{"compound": "InLaCa2Te4", "space_group": "P2/m", "method": "r²SCAN+rVV10", "elastic shear modulus [GPa]": 20.8, "elastic modulus [GPa]": 53.0, "negative ratio of transverse to axial strain": 0.27, "theoretical density [g cm⁻³]": 5.17, "bulk modulus (K) [GPa]": 38.8, "universal anisotropic index": 2.0}
{"compound": "GaNi2Y2", "space_group": "Immm", "method": "DFT (r2SCAN)", "density of states at the Fermi energy [per eV per atom]": 0.57}
{"compound": "C3H5KN2O5", "space_group": "Pnnm", "method": "hybrid DFT (HSE06)", "computed lowest direct bandgap [eV]": 4.88, "computed band-gap energy (incl. SOC) [eV]": 4.80}
{"compound": "Ru7Hf4Ge6", "space_group": "Im-3m", "method": "DFT (r2SCAN)", "elastic constant C11 [GPa]": 375, "elastic constant C12 [GPa]": 127, "elastic constant C44 [GPa]": 117}